Calculated properties

Formula, Case, Method, Remark, Result
an isolated pair of neutral Be and Cr atoms, lowest electronic state found, scalar-relativistic r2SCAN, -, HOMO energy at 1.3 Å -4.63 eV; HOMO energy at 1.4 Å -4.17 eV; HOMO energy at 1.5 Å -3.78 eV; HOMO energy at 1.6 Å -3.49 eV; HOMO energy at 1.8 Å -4.05 eV; HOMO energy at 2 Å -4.15 eV
"3C-SiC:Al (F-43m, [Al] = 1.8×10²¹ cm⁻³, 3.7% of C sites)", "neutral dopants arranged periodically, fixed undoped r2SCAN cell, without spin-orbit interaction", HSE06 on r2SCAN geometries, not checked against measurements, "band velocity relative to the undoped band's (corrected for the array's band folding, valence band, at the level that one hole per dopant would reach) 0.73; percentage of spectral weight left in the unfolded valence band at the level reached if each dopant contributed one hole 66 %; share of the band on Al (valence band, at the level that one hole per dopant would reach) 1.3 %; share of the band on the replaced atom before doping (valence band, at the level that one hole per dopant would reach) 2.7 %"
OH-terminated amorphous TiO2 (4.1 OH nm⁻²), "H2 adsorbed on a full inhibitor layer of ethanol (bound by EtOH + OH* → C2H5O* + H2O; 4.1 per nm²), in-plane cell area 1.46 nm²", transition-state theory on optB88-vdW//r2SCAN+rVV10, r2SCAN+rVV10 missed its lab check on layers' densities and losses; one patch of a glass that a learned potential made, "E_a(molecular desorption, 250 °C) in the Arrhenius rate law 0.01 eV; base-10 logarithm of the rate constant for desorption of the intact molecule in s⁻¹ at 150 °C 12.5; base-10 logarithm of the rate constant for desorption of the intact molecule in s⁻¹ at 250 °C 12.5; base-10 logarithm of the rate constant for desorption of the intact molecule in s⁻¹ at 350 °C 12.6; base-10 logarithm of the rate constant for desorption of the intact molecule in s⁻¹ at 450 °C 12.5"
fluorinated β-Ga2O3(010) with 11.6 F/nm², "top Ga atom (originally bonded to 3 F and 2 O) carrying 1 CO, 1.37 nm² slab cell", r2SCAN+rVV10, "the surface is metastable, as it has a lower form", Bader charge of the Ga atom 2.07 e; overall QTAIM (Bader) charge of the ligands 0.12 e; displacement of the Ga atom toward the vacuum 0.10 Å; d_min(Ga–surface) 1.88 Å; remaining back-bond count of the Ga atom to the surface 5